Calculated properties

We ran HSE06 on perovskite gadolinium scandium oxide and found that its calculated widest gap near the Fermi level is 6.147 eV, its calculated gap between filled and empty levels is 6.147 eV and its largest spin moment on one atom is 6.856 μB.

When BaNpP2O8 [C2/c] is calculated with HSE06, the calculated widest gap near the Fermi level is 3.773 eV, the calculated gap between filled and empty levels is 3.773 eV and the largest spin moment on one atom is 2.659 μB.

When a substitutional C impurity at the N site (site 3 of 7) in Al3Ga3N7Sc [Cm] (1/21 substitution) is calculated with r2SCAN, the calculated widest gap near the Fermi level is 2.090 eV and the calculated gap between filled and empty levels is 0.783 eV.

Experimentally, undoped Cu2ZnGeS4 (stannite, I-42m) has a band gap of 2.25 eV (300 K, direct). When a substitutional Sc impurity at the Cu site in stannite CZGeS (1/8 substitution) is calculated with HLE16, the calculated widest gap near the Fermi level is 0.804 eV and the calculated gap between filled and empty levels is 0.000 eV.

When undoped ZnSe (F-43m) is measured, the band gap is 2.67 eV (300 K, direct). When a substitutional Ge impurity at the Zn site in sphalerite zinc monoselenide (1/16 substitution) is calculated with MGGAC, the calculated widest gap near the Fermi level is 1.690 eV and the calculated gap between filled and empty levels is 1.690 eV.

When Mg25Mn2Se27 [R3m] (well-separated dopants) is calculated with HISS, the calculated widest gap near the Fermi level is 3.778 eV, the calculated gap between filled and empty levels is 3.778 eV, the net spin moment of the cell is 10 μB and the largest spin moment on one atom is 4.598 μB.

We ran GW (G0W0@r²SCAN) on a substitutional S impurity at the O site in cubic double perovskite strontium aluminum niobate (1/24 substitution) and found that its calculated widest gap near the Fermi level is 4.346 eV and its calculated gap between filled and empty levels is 4.346 eV.

When a neutral Se vacancy defect (next to 3 Cd and 1 Mg) in Cd4Mg2S3Se3 [P3m1] (supercell size: 48 atoms) is calculated with M06-SX, the calculated widest gap near the Fermi level is 1.728 eV and the calculated gap between filled and empty levels is 1.728 eV.

As measured, O8P2SnSr (phase not stated) has an optical gap of 3.76 eV (UV absorption edge, UV-Vis absorption). We ran r²SCANh on O8P2SnSr [P-3] and found that its calculated widest gap near the Fermi level is 5.664 eV and its calculated gap between filled and empty levels is 5.664 eV.

When a substitutional Al impurity at the Sn site in GeO4Sn [Cmmm] (x_Al = 25%) is calculated with r²SCAN0 (remark: doubtful: the moment doesn't fit the electron count, so bands are partly filled on this k-mesh), the calculated widest gap near the Fermi level is 3.302 eV, the calculated gap between filled and empty levels is 0.000 eV, the net spin moment of the cell is 0.750 μB and the largest spin moment on one atom is 0.169 μB.

We ran DD-r²SCANH on a substitutional S impurity at the Se site (6-fold site) in CsCuSe3Zr [Cmcm] (1/18 substitution) and found that its calculated widest gap near the Fermi level is 1.247 eV and its calculated gap between filled and empty levels is 1.247 eV.

When NaAgTl2F6 [R3] is calculated with HSE06, the calculated widest gap near the Fermi level is 3.793 eV and the calculated gap between filled and empty levels is 3.793 eV.

We ran HSE06+D3(BJ) on a substitutional Al impurity at the Sn site (site 1 of 2) in GeSSe5Sn2 [P3m1] (1/8 substitution) and found that its calculated widest gap near the Fermi level is 0.475 eV and its calculated gap between filled and empty levels is 0.000 eV.

We ran HSE06 on a substitutional La impurity at the Ti site in ilmenite nickel titanium trioxide [R-3] (1/8 substitution) (remark: not the ground state) and found that its calculated widest gap near the Fermi level is 3.365 eV, its calculated gap between filled and empty levels is 0.000 eV, its net spin moment of the cell is 15 μB and its largest spin moment on one atom is 1.729 μB.

When Pb substituting for Sb in Nb3Sb2Te5 [I-43m] (1 in 8) is calculated with HSE06, the calculated widest gap near the Fermi level is 0.753 eV, the calculated gap between filled and empty levels is 0.111 eV, the net spin moment of the cell is 1 μB and the largest spin moment on one atom is 0.213 μB.

When a neutral Se vacancy defect (site 1 of 2) in Hg4SSe2Te [P1] (supercell size: 32 atoms) is calculated with HSE06, the calculated widest gap near the Fermi level is 0.769 eV and the calculated gap between filled and empty levels is 0.769 eV.